Computed values

According to r2SCAN on HSE06 geometries, V_O–V_O in theta-aluminium oxide (charge +1, spin 1/2, on the O site with 3 Al at a mean 1.83 Å and the O site with 3 Al at a mean 1.79 Å, about C1 symmetry, nucleus: Al with 2 O at 1.78 to 1.81 Å, with the most spin) (remark: this charge is never the stable one; the sign means little, as η is near 1) has a ²⁷Al CQ of 15.7 MHz.

At the DD-PBE0 on HSE06 geometries level, B on Al's site next to interstitial H in wurtzite AlN (P63mc) (charge 0, spin 1/2, about Cs symmetry, nucleus: Al with 4 N at 1.87 to 1.93 Å, 3.1 Å from the atom with the most spin, mean of 2 alike) (remark: this charge is never the stable one) shows a ²⁷Al CQ of 2.87 MHz and a spin density integrated over the atom's Voronoi cell of 0.011 electrons.